| formula | symmetry | case | method | remark | substitution energy [eV] |
|---|---|---|---|---|---|
| magnesium germanide | P31m | Li-for-Mg substitution (Li_Mg) (4-fold site), 1 in 18 | DFT-LDA | doubtful: it includes the strain energy of another functional's geometry | -0.24 |
| RbICl | P-1 | Na substituting for Rb, 1 in 10 | r2SCAN meta-GGA | doubtful: it includes the strain energy of another functional's geometry | 0.61 |